DFT results

[PBE+D3(BJ)] In2SeS in No. 156: C44 = 10.53 GPa
[CHGNet 0.3.0 (machine-learned potential)] Ni3Ti3O8 in No. 166: C44 = 13.87 GPa, frequency of the highest optical mode at Γ in the computed cell = 525.2 cm^-1, Poisson's ratio νH in the Hill approximation = 0.418, polycrystalline longitudinal elastic wave velocity vl = 5.993 km/s, polycrystalline transverse sound velocity = 2.254 km/s, θD^el = 341.8 K
[MACE-MPA-0 (machine-learned potential)] HfZrGeSiO8 in I-4: C44 = 72.97 GPa, frequency of the highest optical mode at Γ in the computed cell = 795.6 cm^-1, mixing energy relative to Hf2GeSiO8 and Zr2GeSiO8 in the I-4 structure = 1.823 meV per atom, Poisson's ratio νH in the Hill approximation = 0.317, polycrystalline longitudinal elastic wave velocity vl = 7.135 km/s, polycrystalline transverse sound velocity = 3.696 km/s
[SevenNet-0 (machine-learned potential)] MgCdZn4O6 in R3: C44 = 32.96 GPa, frequency of the highest optical mode at Γ in the computed cell = 535.2 cm^-1, mixing energy relative to MgZn2O3 and CdZn2O3 in the R3 structure = -0.936 meV per atom
[DFT (PBEsol)] half-Heusler NiTiSi: C44 = 109.3 GPa, Poisson's ratio νH in the Hill approximation = 0.254, polycrystalline longitudinal elastic wave velocity vl = 7.565 km/s, polycrystalline transverse sound velocity = 4.342 km/s, θD^el = 596.0 K
[GFN1-xTB (tight binding)] SnGe in No. 186: C44 = 19.02 GPa, Poisson's ratio νH in the Hill approximation = 0.340, polycrystalline longitudinal elastic wave velocity vl = 4.138 km/s, polycrystalline transverse sound velocity = 2.037 km/s, θD^el = 223.6 K
[SevenNet-l3i5 (machine-learned potential)] Sr2AlTaO6 in P4/mcc: C44 = 103.4 GPa, frequency of the highest optical mode at Γ in the computed cell = 866.8 cm^-1, Poisson's ratio νH in the Hill approximation = 0.262, polycrystalline longitudinal elastic wave velocity vl = 6.713 km/s, polycrystalline transverse sound velocity = 3.814 km/s, θD^el = 547.2 K
[MACE-MPA-0 (machine-learned potential)] TiSiC2 in No. 160: C44 = 57.39 GPa, Poisson's ratio νH in the Hill approximation = 0.333
[PET-OMat-S (machine-learned potential)] Mo2W2TaN5 in No. 187: C44 = 94.88 GPa
[PET-MAD-S 1.6 (machine-learned potential)] HfTaNbC3 in I4mm: C44 = 117.8 GPa
[PET-OMat-S (machine-learned potential)] Fe2SeTe in No. 187: C44 = 13.14 GPa
[PET-MAD-S 1.6 (machine-learned potential)] TaSiC2 in P63mc: C44 = 83.58 GPa, Poisson's ratio νH in the Hill approximation = 0.280
[DFT (PBEsol)] AlGaInAs3 in No. 156: C44 = 30.16 GPa, Poisson's ratio νH in the Hill approximation = 0.277, hardness (Vickers, empirical estimate) = 5.199 GPa, polycrystalline longitudinal elastic wave velocity vl = 4.768 km/s, polycrystalline transverse sound velocity = 2.650 km/s, θD^el = 302.0 K
[vdW-DF2] ilmenite-type LiTaO3 in R-3: C44 = 10.26 GPa, Poisson's ratio νH in the Hill approximation = 0.345, polycrystalline longitudinal elastic wave velocity vl = 4.275 km/s, polycrystalline transverse sound velocity = 2.079 km/s, θD^el = 303.9 K [measured: LiTaO3 (R3c): longitudinal speed of sound 6.19 km/s, Debye temperature 504 K (from elastic constants, tantalum-rich crystal); LiTaO3 (trigonal, R3c): Poisson's ratio 0.207 (298 K, Hill average of measured adiabatic single-crystal elastic constants), transverse speed of sound 3.514 km/s (298 K, Hill average of measured adiabatic single-crystal elastic constants)]
[PET-OMat-S (machine-learned potential)] MnPdNiAl in P4mm: C44 = 91.47 GPa, Poisson's ratio νH in the Hill approximation = 0.353, polycrystalline longitudinal elastic wave velocity vl = 5.184 km/s, polycrystalline transverse sound velocity = 2.467 km/s, θD^el = 347.4 K
[MACE-MPA-0 (machine-learned potential)] ZnCdSc4O8 in R3m: C44 = 31.00 GPa, frequency of the highest optical mode at Γ in the computed cell = 609.1 cm^-1, Poisson's ratio νH in the Hill approximation = 0.310, polycrystalline longitudinal elastic wave velocity vl = 6.424 km/s, polycrystalline transverse sound velocity = 3.370 km/s, θD^el = 475.6 K
[PET-OMAD-S (machine-learned potential)] NbScC2 in No. 166: C44 = 167.4 GPa
[SevenNet-0 (machine-learned potential)] Ag3NiAl4 in No. 166: C44 = 35.23 GPa, frequency of the highest optical mode at Γ in the computed cell = 308.3 cm^-1, mixing energy relative to AlAg and AlNi in the R-3m structure = 40.87 meV per atom, Poisson's ratio νH in the Hill approximation = 0.391, polycrystalline longitudinal elastic wave velocity vl = 4.855 km/s, polycrystalline transverse sound velocity = 2.053 km/s
[PET-OMat-S (machine-learned potential)] HfZnGa in P-62m: C44 = 68.88 GPa, frequency of the highest optical mode at Γ in the computed cell = 211.7 cm^-1, Poisson's ratio νH in the Hill approximation = 0.288, polycrystalline longitudinal elastic wave velocity vl = 4.171 km/s, polycrystalline transverse sound velocity = 2.277 km/s, θD^el = 293.0 K
[PBEsol+D3] AgBS2 in No. 122: C44 = -9.81 GPa
[PET-OMAD-S (machine-learned potential)] Sn6CuAu5 in No. 164: C44 = 28.99 GPa
[SevenNet-l3i5 (machine-learned potential)] Ni2CeSiGe in No. 107: C44 = 49.17 GPa
[DFT (PBEsol)] Ga2ScInO6 in No. 146: C44 = 75.88 GPa, frequency of the highest optical mode at Γ in the computed cell = 649.9 cm^-1, mixing energy relative to InGa3O6 and InSc3O6 in the R3 structure = 8.610 meV per atom, Poisson's ratio νH in the Hill approximation = 0.322, polycrystalline longitudinal elastic wave velocity vl = 7.060 km/s, polycrystalline transverse sound velocity = 3.620 km/s
[MACE-MPA-0 (machine-learned potential)] CdZrO3 in R3c: C44 = 60.00 GPa, Poisson's ratio νH in the Hill approximation = 0.335, polycrystalline longitudinal elastic wave velocity vl = 6.211 km/s, polycrystalline transverse sound velocity = 3.096 km/s, θD^el = 434.2 K